{"compound": "monoclinic ordered Ge0.3Si0.7", "space_group": "No. 8", "system": "(100)-plane biaxial strain: -1%", "method": "DFT-LDA", "harmonic mean of the directional hole effective masses [m_e]": 0.172}
{"compound": "TiGeSi2O8", "space_group": "P3m1", "method": "DFT (PBEsol)", "remark": "doubtful", "harmonic mean of the directional hole effective masses [m_e]": 1.912}
{"compound": "monoclinic ordered Ta1.5Nb0.5O5", "space_group": "No. 6", "method": "DFT (PBE)", "harmonic mean of the directional hole effective masses [m_e]": 2.142}
{"compound": "rhombohedral ordered LiTa0.5Nb0.5O3", "space_group": "No. 148", "method": "DFT (PBEsol)", "harmonic mean of the directional hole effective masses [m_e]": 1.671}
{"compound": "Sr2ZrHfO6", "space_group": "Pmm2", "method": "rSCAN", "remark": "doubtful", "harmonic mean of the directional hole effective masses [m_e]": 1.381}
{"compound": "monoclinic H2CdSiO4", "space_group": "No. 6", "method": "DFT (PBE)", "harmonic mean of the directional hole effective masses [m_e]": 1.266}
{"compound": "trigonal In3BN4", "space_group": "No. 156", "method": "LAK", "harmonic mean of the directional hole effective masses [m_e]": 0.208}
{"compound": "SrIn2TiO6", "space_group": "R32", "method": "LAK", "remark": "doubtful", "harmonic mean of the directional hole effective masses [m_e]": 1.944}